{"compound": "aluminium nitride (AlN)", "system": "Ga-on-Al substitution complexed with a Ca-on-Al substitution, charge 0, spin 1/2, about C1 symmetry, nucleus: Ga with 4 N at 1.91 to 1.95 Å, part of the defect, 1.95 Å from the atom with the most spin", "method": "DD-PBE0 on HSE06 geometries", "remark": "the isotropic part lacks core polarization", "Fermi contact term for ⁶⁹Ga [MHz]": -95.3, "⁶⁹Ga anisotropic hyperfine parameter b (A∥ = a + 2b) [MHz]": 1.56}
{"compound": "α-cristobalite SiO2(101) with 4.9 single silanols per nm²", "system": "reaction O-ZrI3* + H2O → O-ZrI2(OH)* + HI (co-reactant's ligand exchange; following O-H* + ZrI4 → O-ZrI3* + HI; the grafted Zr is bonded to one O and one OH of the surface), 1.63 nm² cell", "method": "transition-state theory on RPBE//r2SCAN+rVV10", "remark": "r2SCAN+rVV10 missed its lab check on barriers", "log10 k for the surface reaction of the adsorbed reactant (k in s⁻¹, 400 °C)": 4.5}
{"compound": "Zn at one Ti site 2.2 Å deep in the TiN(100) slab", "method": "BEEF-vdW on rescaled rev-vdW-DF2 geometries", "remark": "the same calculation in rev-vdW-DF2 missed its lab check on pure metals", "Zn-for-Ti substitution energy vs. solid zinc and titanium [eV]": 3.90, "segregation energy E_seg with respect to the same type of site at a depth of 4.2 Å (negative if this site is favoured) [eV]": -0.09}
{"compound": "monoclinic hafnium dioxide", "space_group": "P2₁/c, No. 14", "system": "N-on-O substitution complexed with a Ca-on-Hf substitution, charge +1, spin 1, on the O site with 3 Hf at a mean 2.08 Å, about C1 symmetry, nucleus: Hf with 7 O at 2.03 to 2.36 Å, 3.13 Å from the atom with the most spin", "method": "DD-PBE0 on HSE06 geometries", "spin density integrated over the atom's Voronoi cell [electrons]": 0.014}
{"compound": "Zr-substituted wurtzite ZnO (cation-site fraction 2.08%) with compensating cation vacancies (cation-site fraction 2.08%)", "system": "0 GPa, Zn₄₆ZrO₄₈ quasirandom supercell, single configuration", "method": "GGA-PBEsol", "remark": "not checked against measurements", "a lattice parameter [Å]": 3.248, "unit-cell parameter c [Å]": 5.154}
{"compound": "amorphous ternary oxide containing indium and zinc in a mole ratio of 5 to 1", "system": "O atom (bonded to 2 In and 1 Zn; to 3 In and 1 Zn without the defect; 2.44 Å from the defect) at interstitial H (charge -1; as H on metal; nearest metals In at 1.9 Å, In at 2.0 Å, Zn at 2.7 Å, In at 2.9 Å and In at 3.5 Å)", "method": "r²SCAN", "remark": "such values missed their lab check; a learned potential made the glass; usually not the lowest form at this charge; includes a lasting rearrangement of the glass; the sign means little, as η is near 1", "oxygen-17 quadrupolar coupling C_Q [MHz]": 2.96, "electric field gradient asymmetry parameter": 1}
{"compound": "dissociation of Ir(acac)3* into Ir(acac)2* and acac* on Ir(111) with 15.5 preadsorbed Zn atoms per nm²", "system": "1.61 nm² cell, acac: acetylacetonate", "method": "RPBE//rev-vdW-DF2", "ETS relative to the gas-phase reactant [eV]": 3.76}
{"compound": "HfZrO4", "space_group": "Pc", "system": "Ti on Hf's site next to interstitial H, polar orthorhombic phase, Hf and Zr in alternate (001) planes, charge 0, spin 1/2, about C1 symmetry, nucleus: O with 1 Hf at 2.03 Å, 1 Zr at 2.12 Å, 1 H at 2.14 Å and 1 Ti at 2.15 Å, 2.15 Å from the atom with the most spin", "method": "r2SCAN on HSE06 geometries", "¹⁷O NQCC [MHz]": 1.57, "spin density integrated over the atom's Voronoi cell [electrons]": 0.010}
{"compound": "the gas-phase reaction MoO2(acac)2 + SiH3NHSiH3 → MoO2(N(SiH3)2)(acac) + Hacac", "system": "second reactant: a molecular model of an imide bridge; surface modeled: silicon nitride; Hacac: acetylacetone (enol), acac: acetylacetonate", "method": "transition-state theory with Eckart tunneling on PBE0-D3(BJ)//ωB97X-D3(BJ) (ωB97X-V for some structures)", "remark": "not checked against measurements", "log₁₀[k∞(100 °C)/(cm³ molec⁻¹ s⁻¹)]": -18.3, "log₁₀[k∞(200 °C)/(cm³ molec⁻¹ s⁻¹)]": -17.8, "log₁₀[k∞(300 °C)/(cm³ molec⁻¹ s⁻¹)]": -17.4, "log₁₀[k∞(400 °C)/(cm³ molec⁻¹ s⁻¹)]": -17.0}
{"compound": "bare, distorted (100) surface of cubic TaN", "system": "Cl atom (bonded to Si, and to Ta of the surface; one of 3 alike) of intact adsorbed SiCl4, surface concentration Γ = 0.65 nm⁻²", "method": "RPBE ΔSCF on r2SCAN+rVV10 geometries", "remark": "its lab check passed, but had no case like this; the thin slab distorts; the surface is metastable, as it has a lower form; partly dissociated, with a bond stretched by over 18%; the slab is probably too thin, so it may be 0.4 eV off; at best metastable, as a reacted form is lower", "Cl 2p3/2 core-level binding energy (CLBE, Fermi-level reference, aligned to one measured peak) [eV]": 199.29}
{"compound": "bare GaN (101̄0) substrate", "system": "F atom (bonded to Ga of the surface) of the adsorbed product of the step WF6 → WF5* + F*, surface concentration Γ = 1.01 nm⁻²", "method": "r2SCAN on r2SCAN+rVV10 geometries", "remark": "the product may have lower forms", "initial-state Bader charge of F (no core hole) [e]": -0.73, "final-state Bader charge of F, including the core-hole charge [e]": 0.01, "increase in the adsorbate's Bader electron population with the core hole (an overestimate of the charge transfer)": 0.19}
{"compound": "diamond cubic Si", "space_group": "Fd-3m", "system": "Sb on Si's site next to interstitial F, net spin 0 μB at charge +2 and 1 μB at charge +1", "method": "HSE", "remark": "one charge is never the lowest (negative U); the pair isn't bound at some charges; such barriers missed their lab check, and real ones can be far lower", "classical h⁺ capture barrier (CCD curve crossing, q_initial = +1) [eV]": 0.15}
{"compound": "Si GB diffusion in fcc Al (along the Σ3(112)[11̄0] STGB)", "method": "GGA-PBEsol", "remark": "the same calculation in r2SCAN missed its lab check", "solute segregation energy from the preferred site in bulk aluminum (negative for binding) [eV]": -0.16}
{"compound": "BP (F-43m) with Ge on 1.56% of the P sites (6.7×10²⁰ cm⁻³)", "system": "periodic array of neutral dopants, at the undoped r2SCAN lattice, no spin-orbit coupling", "method": "r²SCAN", "remark": "not checked against measurements", "number of valence-band holes per acceptor": 1}
{"compound": "titanium(IV) carbide (TiC)", "space_group": "Fm3̄m, No. 225", "system": "dissolved Rh, Δμi ≤ 0 and vacancy E_f ≥ 0 as the only bounds on the rich limits, no limits from other compounds", "method": "r²SCAN", "remark": "this method missed its lab check; this route is in doubt", "equilibrium activation energy for diffusion by the Ti vacancy mechanism, relative to its most stable site (Ti-rich limit) [eV]": 9.57, "activation energy for Ti-vacancy-mediated diffusion at equilibrium under C-rich conditions, referenced to the most stable site [eV]": 8.77}
{"compound": "reaction Al(iPr-amd)(CH3)2* → Al(iPr-amd)(CH3)* + CH3* on Co(0001)", "system": "iPr-amd: N,N'-diisopropylacetamidinate", "method": "RPBE//rev-vdW-DF2", "remark": "this method puts whole depositions too far uphill", "energy of reaction with all species adsorbed separately [eV]": 0.02}
{"compound": "activated complex in the gas-phase protolytic reaction WBr₅ + HN(CH₃)₂ → W(N(CH₃)₂)Br₄ + HBr", "system": "along the doublet reaction coordinate", "method": "ωB97X-D3(BJ)", "length of the developing hydrogen–bromine bond [Å]": 1.54, "Mayer bond order of the forming H-Br bond": 0.72}
{"compound": "bilayer with ZrS₂ below and ZrSSe above, AbC BaC stacking, ZrSSe layered S-Zr-Se from the bottom", "system": "bottom-up stacking notation, uppercase anions, strained into a commensurate 1×1 cell", "method": "RPA@PBEsol on r2SCAN+rVV10 geometries", "remark": "not checked against measurements; sensitive to the layer spacing, which this method didn't relax", "total energy minus that of the AbC AcB-stacked structure [meV per unit cell]": 1.26}
{"compound": "near-interface N vacancy complexed with 2 H atoms at Al₂O₃/GaN(0001)", "system": "at a depth of 4.1 Å in GaN, measured from interface 1 between its Ga face (0001) and Al₂O₃", "method": "TASK", "remark": "one site in one model; shallow levels aren't counted", "q(EF = E_VBM), GaN [e]": 3, "stable charge state at the CBM of GaN [e]": -1}
{"compound": "substitution of H₂PO₄⁻ for H₂O in aqueous [Ti(H₂O)₆]³⁺ to form [Ti(H₂PO₄)(H₂O)₅]²⁺", "system": "ligand, in any protonation state: phosphate", "method": "LC-ωPBE-D3(BJ)/SMD//B3LYP-D4 with no outer waters", "remark": "the same calculation in ωB97M-V/SMD missed its lab check; the method's mean absolute error on like measurements is 10.4 log units", "log K for binding at 25 °C": 10.0}
{"compound": "monoclinic zirconium oxide", "system": "Mg-on-Zr substitution complexed with a Hf-on-Zr substitution, charge -1, spin 1/2, about C1 symmetry, nucleus: O with 2 Zr at 1.99 to 2.02 Å and 1 Mg at 2.14 Å, 2.77 Å from the atom with the most spin", "method": "r2SCAN on HSE06 geometries", "remark": "this charge is never the stable one; in a test radical the isotropic part was over 25% off the all-electron value", "¹⁷O Fermi contact term [MHz]": -6.32, "¹⁷O dipolar hyperfine coupling T (A∥ = a_iso + 2T) [MHz]": -6.70}
{"compound": "gallium monoarsenide (GaAs)", "system": "S-on-As substitution complexed with a Mg-on-Ga substitution, charge 0, C3v symmetry, atom: the defect's S, with 3 Ga and 1 Mg as neighbours", "method": "r²SCAN", "ωE (stiffest axis, all other atoms clamped) [cm-1]": 255, "single-atom vibrational frequency along the axis of intermediate stiffness with all other atoms frozen [cm-1]": 245, "Einstein wavenumber along the softest principal axis (all other atoms fixed) [cm-1]": 245}
{"compound": "amorphous In-Ga-Zn oxide (In:Ga:Zn = 3:2:1)", "system": "O atom (bonded to 2 In and 2 Ga; 3.62 Å from the defect) at interstitial H (charge -1; as a hydroxyl; nearest metals Ga at 2.5 Å, In at 2.7 Å, In at 2.9 Å, In at 2.9 Å and In at 3.0 Å)", "method": "HSE06 on r2SCAN geometries", "remark": "such values missed their lab check; a learned potential made the glass; it may ionize in a larger cell; metals trap two of the electrons, and in HSE06 such forms are almost never as stable as charge +1; includes a lasting rearrangement of the glass", "oxygen-17 quadrupolar coupling C_Q [MHz]": 2.43}
{"compound": "H-passivated InN(0001), except at the reaction site", "system": "reaction H2(g) + C2H5* → H* + C2H6(g) (exchange with a surface group; the molecule's H atom bonds to the surface group's C atom, and the rest of the molecule stays on the surface) at a surface In atom, three-quarters of the surface atoms H-terminated, an adjacent In among them, A = 1.30 nm² per cell", "method": "transition-state theory on HSE06-D3(BJ)//r2SCAN+rVV10", "remark": "not checked against measurements", "log10 of the gas-surface reaction rate in s⁻¹ per free site at a reactant gas pressure of 1 Torr and 400 °C": -2.6, "log10 of the gas-surface reaction rate in s⁻¹ per free site at a reactant gas pressure of 1 Torr and 550 °C": -1.5, "log10 of the gas-surface reaction rate in s⁻¹ per free site at a reactant gas pressure of 1 Torr and 700 °C": -0.7}